Simulation summary

Crystal	Space group	System	Method	Remark	Result
Co1 Rh2 Se6 (110) surface	C2/m	3.6 Å film	HSE06 hybrid DFT	-	calculated band gap 0.00 eV
C1 O5 Ti4	P-1	neutral Ti vacancy defect (Vac_Ti) (next to 2 C and 4 O), 30-atom cell, from the pure elements	WC	doubtful: it includes the strain energy of another functional's geometry	formation energy 4.49 eV
As1 Bi3 Mg4 Rb4	I4mm	-	r²SCAN+D4	doubtful: it includes the strain energy of another functional's geometry	formation energy -0.65 eV/atom
Cr1 Se4 Ti1 V1	P1	neutral Se vacancy defect (Va_Se) (next to 1 Cr, 2 Ti and 1 V), 35-atom cell	r²SCAN+rVV10	-	density of states within about 0.4 eV of the Fermi level 0.434 states/eV per atom; spin polarisation near the Fermi level 72.94 %; net spin moment of the cell 36.97 μB; largest spin moment on one atom 3.546 μB
Al3 Pt1 Ru2	P4/mmm	-	PET-OMat-S (machine-learned potential)	-	elastic constant C44 99.17 GPa; Poisson's ratio (Hill average) 0.291; longitudinal speed of sound in a polycrystal 5.748 km/s; transverse speed of sound in a polycrystal 3.120 km/s; elastic Debye temperature 431.6 K
Ni5 Rh4 (100) surface	I4/mmm	15.5 Å film	r²SCAN+rVV10	-	work function 4.39 eV
Cs6OTe2	Fm-3m	As substituting for Te, 25% As	PBEsol+SOC	-	net spin moment of the cell 0.987 μB; largest orbital moment on one atom, in size 0.036 μB
Al1 Fe1 Hf1 Pt1	F-43m	In-on-Al substitution (In_Al), 1 in 8	AM05	doubtful: it includes the strain energy of another functional's geometry	substitution energy 1.09 eV
C1 Si3	P-3m1	As-on-Si substitution (As_Si) (next to 1 C), 16.7% As	OFR2	-	density of states within about 0.4 eV of the Fermi level 0.244 states/eV per atom
Ni3 W1 (100) surface	I4/mmm	5.3 Å film	mBEEF	-	calculated band gap 0.00 eV
VW4Si3	I4/mcm	(101) surface, 10.7 Å film	MACE-MPA-0 (machine-learned potential)	-	surface energy 2.30 J/m2
Mo2 Nb1 Ta1 (110) surface	P4/mmm	6.8 Å film	DFT-LDA	-	density of states within about 0.2 eV of the Fermi level 1.188 states/eV per atom
As2 In5 N2 P1	Cm	neutral As vacancy defect (Vac_As) (site 1 of 2), 30-atom cell, from the pure elements	DFT-LDA	doubtful: it includes the strain energy of another functional's geometry	formation energy 0.95 eV
CuZnP2O7	C2	neutral Cu-on-P antisite, 33-atom cell	r2SCAN meta-GGA	-	net spin moment of the cell 3 μB; largest spin moment on one atom 0.952 μB
As1 Sc1 Sr1 (100) surface	P4/nmm	14.9 Å film	MS-B86bl	-	work function 3.05 eV
Co1 Ir1 Sc2 (110) surface	Fm-3m	6.7 Å film	HSE06 hybrid DFT	-	density of states within about 0.2 eV of the Fermi level 0.501 states/eV per atom; spin polarisation near the Fermi level 0.42 %; largest spin moment on one atom 1.783 μB
Ag1 Al1 Cd2 S4 (100) surface	I-42m	14.3 Å film	r²SCAN+D3(BJ)-ATM	-	calculated smallest direct gap 1.769 eV
C2 Nb1 Ta2 W1	P3m1	neutral Ta vacancy defect (Vac_Ta) (site 1 of 2), 24-atom cell	r2SCAN meta-GGA	-	density of states within about 0.4 eV of the Fermi level 0.357 states/eV per atom
IrAg2Zn5	C2/m	-	r2SCAN meta-GGA	-	density of states within about 0.4 eV of the Fermi level 0.273 states/eV per atom
LuCuO3	Pnma	-	HSE12s+SOC	-	calculated band gap 2.08 eV
Hf2 Ni1 Ti1	P4/mmm	-	PET-OMat-S (machine-learned potential)	-	lowest optical phonon at the zone centre (negative if imaginary) 84.41 cm⁻¹
SrAl	P63/mmc	(10-10) surface, 11.6 Å film	HSE06 hybrid DFT	-	work function 2.70 eV
Au2 Ba1 Cu1 Pt2	Cccm	-	PET-OMAD-S (machine-learned potential)	-	volume 19.4 Å³/atom
Ca3 Ge6 Ni2 Pd1 Pt3	F222	-	HSE12	-	density of states within about 0.4 eV of the Fermi level 0.375 states/eV per atom
Cd5 O1 S4	I-4m2	P-on-S substitution (P_S) (site 2 of 2), 1 in 12	r²SCAN+D3(BJ)	-	net spin moment of the cell 1 μB; largest spin moment on one atom 0.419 μB
Bi1 Sn5 Y8	I-4	neutral Sn vacancy defect (Vac_Sn) (site 2 of 2), 28-atom cell	DFT (PBEsol)	-	density of states within about 0.4 eV of the Fermi level 0.819 states/eV per atom
Bi1 Ir1 P1 (001) surface	P2_1/c	8.8 Å film	r2SCAN meta-GGA	-	surface energy 1.16 J/m2
Cu2 Lu1 Si2 (100) surface	I4/mmm	3.9 Å film	DFT (PBEsol)	-	surface energy 1.79 J/m2
Ga3 Mg2 Pd2 (001) surface	C2/m	18.6 Å film	HSE06 hybrid DFT	-	calculated band gap 0.00 eV
stannite Cu2HgSnSe4	I-42m	vanadium-on-Sn substitution, 1 in 5	DFT-LDA	-	net spin moment of the cell 0.926 μB; largest spin moment on one atom 1.442 μB
S1 Sc2 Se1 (11-20) surface	R3m	5.5 Å film	HSE06 hybrid DFT	-	density of states within about 0.2 eV of the Fermi level 0.466 states/eV per atom
Al2 N3 Sc1	Cm	C-on-N substitution (C_N) (site 2 of 6), 8.33% C	DFT (PBEsol)	-	net spin moment of the cell 0.998 μB; largest spin moment on one atom 0.282 μB